{"compound": "Ag5O9Sc", "space_group": "P1, #1", "system": "distant dopant pair", "method": "BEEF-vdW", "remark": "doubtful: it includes the strain energy of another functional's geometry", "pair interaction energy (negative = attractive) [eV]": -0.135}
{"compound": "ordered Li5GaSe0.5S3.5", "space_group": "P-1, #2", "system": "pair arrangement: intermediate", "method": "OFR2", "remark": "doubtful: it includes the strain energy of another functional's geometry", "pair interaction energy (negative = attractive) [eV]": -0.013}
{"compound": "ClPd6Se7", "space_group": "P21/m, #11", "system": "pair arrangement: intermediate", "method": "HSE06", "remark": "doubtful: it includes the strain energy of another functional's geometry", "pair interaction energy (negative = attractive) [eV]": -0.396}
{"compound": "Ag25Ge2", "space_group": "I4/mmm", "system": "middle pair", "method": "OFR2", "remark": "doubtful: it includes the strain energy of another functional's geometry", "pair interaction energy (negative = attractive) [eV]": 0.084}
{"compound": "As2Ga5P2Sb2Sn", "space_group": "Cm, #8", "system": "pair arrangement: intermediate", "method": "HSE06", "remark": "doubtful: it includes the strain energy of another functional's geometry", "pair interaction energy (negative = attractive) [eV]": -0.026}
{"compound": "Be6BrCd2Te11Zn4", "space_group": "Cm, #8", "system": "pair arrangement: intermediate", "method": "HSE06", "remark": "doubtful: it includes the strain energy of another functional's geometry", "pair interaction energy (negative = attractive) [eV]": -1.315}
{"compound": "Mg4MnNi7", "space_group": "C2221, #20", "system": "pair arrangement: intermediate", "method": "SevenNet-0 (machine-learned potential)", "pair interaction energy (negative = attractive) [eV]": -0.077}
{"compound": "AgBaNb6O9", "space_group": "Cm, #8", "system": "close dopant pair", "method": "SevenNet-0 (machine-learned potential)", "pair interaction energy (negative = attractive) [eV]": 0.424}
{"compound": "Cd4Mg2PTe7Zn2", "space_group": "R3m, #160", "system": "pair arrangement: intermediate", "method": "PET-OMat-S (machine-learned potential)", "pair interaction energy (negative = attractive) [eV]": 0.568}
{"compound": "ordered Mg4.5Cd0.5Au3", "space_group": "P1, #1", "system": "pair arrangement: intermediate", "method": "HSE12s", "remark": "doubtful: it includes the strain energy of another functional's geometry", "pair interaction energy (negative = attractive) [eV]": 0.065}
{"compound": "Ti4Ta4C7N", "space_group": "C2/m", "system": "close pair", "method": "r2SCAN+SOC", "remark": "doubtful: it includes the strain energy of another functional's geometry", "pair interaction energy (negative = attractive) [eV]": 0.118}
{"compound": "BiGa8Se7", "space_group": "C2/m, #12", "system": "close dopant pair", "method": "r2SCAN0", "remark": "doubtful: it includes the strain energy of another functional's geometry", "pair interaction energy (negative = attractive) [eV]": -0.760}
{"compound": "Al2Co7NiSc2", "space_group": "P21, #4", "system": "pair arrangement: intermediate", "method": "PET-OMat-S (machine-learned potential)", "pair interaction energy (negative = attractive) [eV]": 0.010}
{"compound": "Ga8RhSe7", "space_group": "C2/m", "system": "close pair", "method": "rVV10", "pair interaction energy (negative = attractive) [eV]": -1.070}
{"compound": "W4Ir4MnCo7", "space_group": "Pm", "system": "middle pair", "method": "HSE06", "remark": "doubtful: it includes the strain energy of another functional's geometry", "pair interaction energy (negative = attractive) [eV]": 0.232}
{"compound": "AsN5TaZr5", "space_group": "Cm, #8", "system": "close dopant pair", "method": "r2SCAN-L", "remark": "doubtful: it includes the strain energy of another functional's geometry", "pair interaction energy (negative = attractive) [eV]": -1.176}